rhombohedral Ru2Ni3Cu2 (space group R-3m)
functional: MACE-MPA-0 (machine-learned potential)
ΔHf: 0.15 eV per atom

monoclinic Zr2MoN3 (100) (space group C2/m), 11.4 Å thick
functional: MACE-MPA-0 (machine-learned potential)
surface energy per unit area: 1.72 J/m²